With r2SCAN+D3(BJ), we obtain for substitutional phosphorus on the oxygen site (P(O)) (site 1 of 2) in rhombohedral La3YO6 (R-3, rhombohedral) (1 in 24) a total spin magnetic moment of the cell of 1 μ_B and a largest single-site spin moment (m_max) of 0.523 μ_B.

Calculations on the trigonal Mn2Ga2Sn(0001) surface (P-3m1, trigonal) (9.9 Å film) with vdW-DF-C09 yield a work function φ of 4.5 eV.

With HSE06, we obtain for the tetragonal AcZnAsO(1 0 0) surface (P4/nmm, tetragonal) (8.3 Å film) a valence band maximum below the vacuum level of 3.9 eV.

Calculations on the neutral lithium self-interstitial (Li(i)) in cubic Fr2LiInCl6 (Fm-3m, cubic) (30-atom cell, from the pure elements) with HSE06 (remark: doubtful: it includes the strain energy of another functional's geometry) yield a formation enthalpy of -0.1 eV.

Calculations on a neutral Cu vacancy in Cs2AgCuO4 (Amm2) (32-atom cell) with GGA-PBEsol (remark: doubtful) yield a total spin magnetic moment of the cell of 0.066 μ_B and a largest single-site spin moment (m_max) of 0.430 μ_B.

With HSE06, we obtain for the tetragonal Fe2PtNi(1 0 0) surface (I4/mmm, tetragonal) (5.5 Å film) a work function φ of 4.4 eV.

Calculations on the neutral oxygen vacancy (V(O)) (site 3 of 3) in double perovskite NaLa2IrO6 (40-atom cell) with HISS yield a calculated width of the largest electronic gap close to EF of 1.397 eV, a calculated HOMO-LUMO energy gap ΔEHL of 1.314 eV, a total spin magnetic moment of the cell of 6 μ_B and a largest single-site spin moment (m_max) of 1.142 μ_B.

Calculations on orthorhombic Pd6CuZn2 (Fmmm, orthorhombic) with HSE06 (remark: doubtful: it includes the strain energy of another functional's geometry) yield a formation energy from the elements of -0.5 eV per atom.

With r²SCAN, we obtain for the neutral hafnium self-interstitial (Hf(i)) in trigonal Hf6PdAs2 (P31m, trigonal) (27-atom cell) a D(E) averaged from about 0.4 eV below to about 0.4 eV above EF of 0.626 states/eV per atom.

Calculations on Na substituting for Cu in Cu2CdSnTe4 (I-42m) (1 in 8) with r²SCAN yield a doped-site bond distance d_avg, averaged over the 4 nearest neighbours of 2.900 angstrom and a per-atom volume change ΔV/V0 of 2.694 %.

Calculations on substitutional ruthenium on the rhodium site (Ru(Rh)) in trigonal Hf3RhCu2Al3 (P31m, trigonal) (1 in 6) with r2SCAN+rVV10 yield a D(E) averaged from about 0.4 eV below to about 0.4 eV above EF of 0.585 states/eV per atom.

Calculations on the cubic SrAuBi(1 1 0) surface (F-43m, cubic) (5.0 Å film) with r²SCAN yield a valence band maximum below the vacuum level of 3.0 eV.

Calculations on the tetragonal CaPd4Sn2(1 0 1) surface (I4/mcm, tetragonal) (14.5 Å film) with HSE06 yield a calculated Eg of 0.0 eV.

Calculations on substitutional tin on the phosphorus site (Sn(P)) (site 3 of 3) in monoclinic In5AlP6 (C2, monoclinic) (1 in 18) with HSE06 (remark: doubtful: it includes the strain energy of another functional's geometry) yield a substitutional energy of 2.4 eV.

Calculations on trigonal Ti2HfCN2 (P-3m1, trigonal) with HSE06 yield an incompressibility of 284 GPa.

With GGA-PBEsol, we obtain for substitutional chromium on the hafnium site (Cr(Hf)) in B1 hafnium carbide (1 in 16) a lattice parameter a of 4.582 angstrom, a doped-site bond distance d_avg, averaged over the 6 nearest neighbours of 2.243 angstrom and a per-atom volume change ΔV/V0 of -1.639 %.

Calculations on monoclinic Pt5In (C2/m, monoclinic) with HSE06 yield a D(E) averaged from about 0.4 eV below to about 0.4 eV above EF of 0.669 states/eV per atom.

With HSE06, we obtain for the monoclinic Pt5Cu7(0 1 0) surface (C2/m, monoclinic) (8.1 Å film) a D(E) averaged from about 0.2 eV below to about 0.2 eV above EF of 0.291 states/eV per atom.

Calculations on substitutional titanium on the yttrium site (Ti(Y)) in rhombohedral Y3MoO6 (R-3, rhombohedral) (16.7% Ti) with HSE06 (remark: doubtful) yield a calculated width of the largest electronic gap close to EF of 2.571 eV.

Calculations on rhombohedral Nb4Rh (R-3m, rhombohedral) with N12 yield a D(E) averaged from about 0.4 eV below to about 0.4 eV above EF of 0.973 states/eV per atom.

Calculations on the (010) surface of Ga3Al2NP4 (Cm) (5.6 Å film) with GGA-PBEsol yield a valence band maximum below the vacuum level of 5.6 eV.

With GGA-PBEsol, we obtain for substitutional tin on the indium site (Sn(In)) (site 1 of 2) in trigonal In2Al4P5As (P3m1, trigonal) (12.5% Sn) (remark: doubtful: the moment doesn't fit the electron count, so bands are partly filled on this k-mesh) a total spin magnetic moment of the cell of 0.702 μ_B and a largest single-site spin moment (m_max) of 0.062 μ_B.

Calculations on the (100) surface of TbIr2Si2 (P4/nmm) (6.1 Å film) with HSE06 yield a calculated Eg of 0.0 eV.

Calculations on the neutral aluminum vacancy (V(Al)) (next to 10 Al and 1 Mn) in orthorhombic MnCoAl12 (Amm2, orthorhombic) (42-atom cell) with SG4 yield a D(E) averaged from about 0.4 eV below to about 0.4 eV above EF of 0.334 states/eV per atom.